Computed values

When Hg1 O6 Ta2 [#136] is calculated with HSE06, the lattice parameter a is 4.895 Å, the lattice parameter c is 9.561 Å, the ρ$_{calc}$ is 9.546 g/cm^3, the nearest-neighbor distance averaged over all atoms is 2.009 Å, the shortest Ta nearest-neighbour distance is 1.965 Å and the maximum first-shell Ta–neighbour separation r$_{max}$ is 2.017 Å.

We ran r²SCAN on Cu2 Ir1 Mo4 Rh1 [#123] (-1.5% (001) biaxial strain) and found that its volume per atom is 14 Å3/atom.

When Ag3 Ba2 O6 Y1 [#123] (under 12 GPa) is calculated with r²SCAN, the volume per atom is 15 Å3/atom.

We ran rVV10 on Sc2C [P-3m1] and found that its volume per atom is 18 Å3/atom.

When MgMoN2 [P63/mmc] (-0.5% uniaxial strain along [11-20]) is calculated with GLLB-SC, the calculated band gap E$_g$ is 1.2 eV.

We ran r²SCAN on Al2 Ba1 O6 Sn1 [#148] (lattice parameters set to BaAl$_2$PbO$_6$ values) and found that its CBM effective mass is 0.44 m_e.

We ran PBEsol on Li1 P2 Pd2 Sm1 [#164] (uniaxial [1$\bar{1}$00] strain of -1.2%) and found that its average DOS within approximately ±0.2 eV of the Fermi level is 1.670 states/eV per atom, its DOS spin polarization near E$_F$ is 71.12 %, its highest spin moment of any atom is 5.311 μ_B, its E(ε) − E(0) is 0.942 meV atom⁻¹ and its uniaxial tensile stress (negative in compression) is -1.490 GPa.

We ran WC on As2 Ge1 Pb1 [#122] and found that its formation energy per atom is 0.1 eV atom⁻¹.

We ran r²SCAN on Al2 Cu3 Zn1 [#74] and found that its lattice parameter a is 4.132 Å, its cell parameter along the b axis is 5.952 Å, its lattice parameter c is 12.40 Å, its ρ$_{calc}$ is 6.751 g/cm^3, its nearest-neighbor distance averaged over all atoms is 2.539 Å and its shortest Zn nearest-neighbour distance is 2.553 Å.

We ran r²SCAN on NiAgCuAl [Pmmm] (+3% biaxial strain in the (001) plane) and found that its maximum first-shell Ni–neighbour separation r$_{max}$ is 2.725 Å and its ε$_{zz}$ (z normal to the (001) plane) is -3.602 %.

We ran r²SCAN on Ir2 Ni1 Si2 [#164] (lattice parameters set to RuIr$_2$Si$_2$ values) and found that its bulk modulus B is 184 GPa.

We ran vdW-DF3-opt2 on Nb1 Pb4 Rh6 Ti1 [#65] and found that its average DOS within approximately ±0.4 eV of the Fermi level is 0.769 states/eV per atom.